First-principles data

Crystal & Space group & System & Functional & Remark & Result \\
\hline
RbNaCdF$_6$ & P312 & shear strain of +4.5% between the [11$\bar{2}$0] and [0001] directions & HSEsol & doubtful: the cells may differ in a second way, such as a distortion that only some of them made, so their differences needn't come from the stated change & energy relative to the unstrained cell -17.36 meV/atom; shear stress 0.271 GPa \\
IrAuIn$_2$ & Pmmm & - & DFT (PBEsol) & - & formation energy -0.05 eV per atom \\
Heusler HfCo$_2$Ga & - & - & TPSS & - & volume 13.3 Å³ per atom \\
Mg$_2$Hf$_2$Zr & I4/mmm & - & HSE06 hybrid DFT & - & volume 22.6 Å³ per atom \\
Zr$_3$MoW$_2$Si$_3$ & Amm2 & - & r2SCAN meta-GGA & doubtful & resistivity at 300 K 143.3 μΩ cm \\
In$_3$Al$_2$N$_2$As$_3$ & R3m & at the lattice parameters of In$_3$Al$_2$N$_2$P$_3$ & TM & - & density of states within about 0.2 eV of the Fermi level 0.067 states/eV per atom \\
ordered AlP$_{0.4}$As$_{0.6}$ & I$\bar{4}$m2 & ε$_{biax}$ = -1% in the (110) plane & MGGAC & - & calculated smallest direct gap 2.306 eV \\
LaY2Cd & P4/mmm & - & DFT-LDA & - & formation energy -0.18 eV per atom \\
Sn$_7$Ge$_3$PbSi & P3m1 & pressurized to 4.5 GPa & r2SCAN meta-GGA & without LO-TO splitting & highest zone-center phonon frequency 340 cm⁻¹ \\
Ag$_3$TaSSe$_3$ & R3m & - & DFT-LDA & - & lowest optical phonon at the zone centre (negative if imaginary) 44.32 cm⁻¹; mean electronic relative permittivity 5.912; long-wavelength refractive index (mean over directions) 2.432; birefringence (extraordinary less ordinary index) 0.028 \\
CaSc$_2$HfO$_6$ & R$\bar{3}$ & - & r2SCAN meta-GGA & without LO-TO splitting & highest zone-center phonon frequency 643 cm⁻¹ \\
Sn$_4$O$_5$ & I4/m & - & HSE06 hybrid DFT & - & volume 15.9 Å³ per atom \\
Sc6Al2CO & Fm-3m & - & DFT (PBEsol) & - & density of states within about 0.2 eV of the Fermi level 0.482 states/eV per atom; shear modulus (Hill average) 84.10 GPa; Young's modulus (Hill average) 200.2 GPa; elastic constant C11 225.3 GPa; elastic constant C12 48.95 GPa; elastic constant C44 81.48 GPa \\
SnHfGe$_2$O$_7$ & C2 & - & DFT (PBEsol) & - & formation energy -2.10 eV per atom \\
PdTe$_3$Se$_2$ & P2/m & - & DFT (PBEsol) & - & volume 25.8 Å³ per atom \\
TaPd & P4/nmm & ε$_{biax}$ = +3% in the (001) plane & EAM (force field) & - & energy relative to the unstrained cell 9.738 meV/atom; mean in-plane stress, positive in tension 3.292 GPa \\
Sc$_2$Pd$_2$PBiO$_2$ & P4mm & - & r²SCAN+D3(BJ)-ATM & - & volume 16.7 Å³ per atom \\
ordered Ga$_{0.5}$Al$_{0.5}$BN$_2$ & Amm2 & ε$_{biax}$ = -1.5% in the (001) plane & PET-OMat-S (machine-learned potential) & without LO-TO splitting & highest zone-center phonon frequency 938 cm⁻¹ \\
IrNi$_5$ & Cmmm & ε$_{biax}$ = -2.25% in the (010) plane & r2SCAN meta-GGA & - & volume 11.1 Å³ per atom \\
SrAgO$_2$ & P4/mmm & under uniaxial strain of -0.8% in the [001] direction & r²SCAN+D4 & - & density of states within about 0.2 eV of the Fermi level 0.153 states/eV per atom; mean Fermi velocity 8.361 10⁵ m/s; energy relative to the unstrained cell 0.412 meV/atom; uniaxial stress, positive in tension -1.138 GPa \\
Ca$_4$Bi$_6$O$_{13}$ & Amm2 & pressurized to 10 GPa & DFT (PBEsol) & - & lowest optical phonon at the zone centre (negative if imaginary) 56.48 cm⁻¹ \\
InZnGa$_6$ & P4/mmm & - & r2SCAN meta-GGA & without LO-TO splitting & highest zone-center phonon frequency 155 cm⁻¹ \\
TiNbSe$_4$ & P2/m & ε$_{biax}$ = -1% in the (001) plane & vdW-DF3-opt2 & - & volume 21.2 Å³ per atom \\
PtCuAl$_6$ & P4/mmm & - & DFT (PBEsol) & - & volume 14.8 Å³ per atom \\